RbVMoCl6 (P3m1, No. 156) / DFT-PBE / energy of formation -1.32 eV/atom
ScSI (P63mc) / DFT-PBE / energy of formation -1.59 eV/atom
Sc2Zr2NbGa3 (I4/m, No. 87) / DFT-PBE / energy of formation -0.50 eV/atom
TaCo3Si2 (P6/mmm, No. 191) / DFT (r2SCAN) / energy of formation -0.33 eV/atom
Pb2FeNbO6 (Amm2, No. 38) / r²SCAN+U / energy of formation -2.04 eV/atom
MnZr2Cl6 (P-3m1, No. 164) / r²SCAN+U / energy of formation -1.82 eV/atom
VO2 (Amm2) / r²SCAN+U / energy of formation -2.46 eV/atom; vs experiment: VO2 (P21/c): formation enthalpy = -172 kcal/mol (298 K)
Cu2MgO2 (P-3m1, No. 164) / DFT-PBE / energy of formation -1.09 eV/atom
Sc5Pt8Al3 (Pm-3m, No. 221) / DFT-PBE / energy of formation -1.12 eV/atom
Pb2ZrSnO6 (R3, No. 146) / r²SCANh / energy of formation -2.15 eV/atom
Sc2Rh5AgB2 (Cmmm, No. 65) / DFT (r2SCAN) / energy of formation -0.68 eV/atom
Ti6PtGe (Pm-3, No. 200) / DFT-PBEsol / energy of formation -0.58 eV/atom
TlTh2Te6 (Amm2, No. 38) / r²SCAN+rVV10 / energy of formation -1.09 eV/atom
NdSn3Sb5 (P3m1) / DFT-PBEsol / energy of formation -0.24 eV/atom
magnesium tetraborate (Pmn21, No. 31) / DFT (r2SCAN) / energy of formation -2.61 eV/atom
Rb2NaNiCl6 (Fm-3m, No. 225) / r²SCAN+rVV10 / energy of formation -1.71 eV/atom